DFT results

- Zr3C2As2 (space group P-3m1): DFT-r2SCAN heat of formation -0.8 eV/atom
- Pt2RhO6 (space group P4_2/mnm): DFT-r2SCAN heat of formation -0.7 eV/atom
- Li4ZnGe2TeSe6 (space group Cc): r2SCAN+rVV10 heat of formation -0.9 eV/atom
- La3Bi5O12 (space group P1): r2SCAN+U heat of formation -2.3 eV/atom
- Nb7SeS2 (space group C2/m): DFT-r2SCAN heat of formation -0.6 eV/atom
- U3(BO3)2Cl12 (space group R-3): r2SCAN+rVV10 heat of formation -2.1 eV/atom
- CaUO4 (space group R-3m): r2SCAN+rVV10 heat of formation -3.5 eV/atom [measured: formation enthalpy -3.458 eV/atom (298 K)]
- Ga27As25N2 (space group P1): DFT-r2SCAN heat of formation -0.4 eV/atom
- Ca6ZrO8 (space group Fmmm): DFT-r2SCAN heat of formation -3.3 eV/atom
- BeSi3B21As3 (space group Cm): r2SCAN+rVV10 heat of formation -0.1 eV/atom
- Hf2GeN (space group P6_3/mmc): DFT-r2SCAN heat of formation -1.2 eV/atom
- La3CuAl2O9 (space group P-3c1): DFT-r2SCAN heat of formation -3.1 eV/atom
- TiTaN2 (space group R-3m): revTPSS heat of formation -1.4 eV/atom
- Fe2NiSi (space group F-43m): DFT-r2SCAN heat of formation -0.3 eV/atom
- PaRu2In (space group Fm-3m): r2SCAN+rVV10 heat of formation -0.4 eV/atom
- KTbGeSeS3 (space group P2_12_12_1): DFT-PBEsol heat of formation -1.2 eV/atom